DFT results

## NiSe2, free-standing 2D crystal
DFT-HSE06 results
theoretical maximum bandgap in the neighbourhood of the Fermi energy: 0.513 eV
theoretical occupied-unoccupied gap: 0.513 eV

## RbFeS2 [Immm, no. 71], Mg dopant on a Fe site (Mg_Fe), 1/8 substitution
DSH results
theoretical maximum bandgap in the neighbourhood of the Fermi energy: 2.696 eV
theoretical occupied-unoccupied gap: 0.618 eV
total spin magnetic moment of the cell: 4 Bohr magnetons
largest atomic spin magnetic moment: 4.135 Bohr magnetons

## Y3In3TiS8 [R-3m, no. 166], neutral Ti antisite on the In site (Ti_In), calculated in a cell of 30 atoms
DFT-r2SCAN results
theoretical maximum bandgap in the neighbourhood of the Fermi energy: 0.353 eV
theoretical occupied-unoccupied gap: 0.000 eV

## CsAgCdTe2 [I-4m2, no. 119]
DSH results
theoretical maximum bandgap in the neighbourhood of the Fermi energy: 2.097 eV
theoretical occupied-unoccupied gap: 2.097 eV

## ZrF4 [I41/amd], Ti substituting for Zr, 1 in 8
DD-r2SCANH results
theoretical maximum bandgap in the neighbourhood of the Fermi energy: 8.847 eV
theoretical occupied-unoccupied gap: 8.847 eV

## ScInGaN3 [C2, no. 5], neutral In antisite on the Ga site (In_Ga) (site 2 of 2), calculated in a cell of 36 atoms
AM05 results
theoretical maximum bandgap in the neighbourhood of the Fermi energy: 1.939 eV
theoretical occupied-unoccupied gap: 1.939 eV

## KSO4 [P-1, no. 2], P dopant on an O site (P_O) (site 4 of 4), 1/16 substitution
DFT-HSE06 results
theoretical maximum bandgap in the neighbourhood of the Fermi energy: 2.781 eV
theoretical occupied-unoccupied gap: 2.781 eV
total spin magnetic moment of the cell: 1 Bohr magnetons
largest atomic spin magnetic moment: 0.204 Bohr magnetons

## ordered Ba0.5Sr0.25Ca0.25Te [P2/m, no. 10], Br dopant on a Te site (Br_Te) (next to 3 Ba, 2 Ca and 1 Sr), 1/16 substitution
DFT-HSE06 results
theoretical maximum bandgap in the neighbourhood of the Fermi energy: 2.250 eV
theoretical occupied-unoccupied gap: 0.000 eV